{"compound": "β-Si3N4(0001) with 6.0 OH and 6.0 NH per nm², carrying the product of O-H* + MoCp2H2 → O-MoH(C5H5)2* + H2", "system": "reaction MoH(C5H5)2* + H2 → MoH2(C5H5)2* + H* (with that H on an atom that held the fragment, and then MoC10H12 leaves to the gas), cell footprint 1.50 nm², gas pressure set to 10 Pa", "method": "transition-state theory on rev-vdW-DF2//r²SCAN+rVV10", "remark": "not checked against measurements; the slab has a lower form", "Arrhenius activation energy referenced to the adsorbed state at 250 °C [eV]": 1.30, "log10 of the first-order rate constant for reaction of the adsorbed species, in s⁻¹, at 250 °C": -2.1, "log10(k_rev/s⁻¹) at 250 °C": -0.5, "Ea,des of the gaseous product at 250 °C (Arrhenius) [eV]": 0.71, "log10 of the rate coefficient for desorption of the gaseous product in s⁻¹ at 250 °C": 11.5, "log10 of the reactive sticking probability at 250 °C": -14.7}
{"compound": "bare W(110) surface", "system": "reaction [C4H9S]* + HfI4 → I* + [C4H9S]HfI3 at a full inhibitor layer of butanethiol (bound by BuSH → C4H9S* + ½ H2; 6.1 per nm²), cell footprint 1.48 nm², gas pressure set to 10 Pa", "method": "transition-state theory on optB88-vdW//r²SCAN+rVV10", "remark": "not checked against measurements; an inhibitor lifts off the surface, over an unknown barrier; from a constrained structure, not a true saddle; with estimated vibrations", "Arrhenius activation energy referenced to the adsorbed state at 250 °C [eV]": 3.98, "log10 of the first-order rate constant for reaction of the adsorbed species, in s⁻¹, at 250 °C": -26.3, "log10 of the reactive sticking probability at 250 °C": -39.5}